First-principles data

BiAs2S4 [P1] | HSE06+SOC | undoped carriers of each sign (900 K): 5.5e+16 per cm³